When a surface In atom (bonded to 3 As, and to C of the adsorbate; 0.1 Å below the adsorbate-free surface's top heavy atom) beside the adsorbed product of the step ZnEt2 → ZnEt* + Et* on clean (110)-oriented InAs surface (surface coverage 0.64 nm⁻²) is calculated with r2SCAN+rVV10 (remark: the product may have lower forms), the smallest bond length d(In–As) is 2.64 Å, the longest In–As bond is 2.80 Å and the surface–adsorbate In–C bond length is 2.19 Å.